formula	system	theory	remark	highest occupied level of the slab (after the step, with any gaseous product gone, relative to vacuum) [eV]	lowest unoccupied level of the slab (after the step, with any gaseous product gone, relative to vacuum) [eV]	change in the cell's outward dipole (after the step, with any gaseous product gone, from the surface before the step) [e Å]
α-cristobalite SiO2(101) at a hydroxyl coverage of 4.9 nm⁻² (one OH per silanol Si)	reaction Al-O-H* + ZrCl4 → Al-O-ZrCl3* + HCl (next cycle's ligand exchange; following O-H* + AlMe3 → O-AlMe2* + CH4 and then O-AlMe2* + H2O → O-AlMe(OH)* + CH4 and then O-AlMe(OH)* + H2O → O-Al(OH)2* + CH4; the grafted Al is bonded to one O and one OH of the surface), slab area 1.63 nm² per cell	r2SCAN+rVV10	the starting surface has a lower form	-8.20	-3.35	-0.51